We ran LAK on r2SCAN geometries on an O atom (bonded to 1 In, 1 Ga and 1 Zn; 3.28 Å from the defect) at an O vacancy holding two H (charge +2; as one H on metal and a hydroxyl; the missing O was bonded to 3 In and 1 Ga; nearest metals Ga at 1.9 Å, In at 2.3 Å, In at 2.4 Å, In at 2.6 Å and In at 3.5 Å) in a-InGaZnO4 (low density, 5.53 g/cc) (remark: such values missed their lab check; a learned potential made the glass; includes a lasting rearrangement of the glass) and found that its quadrupole coupling C_Q of ¹⁷O is 3.69 MHz.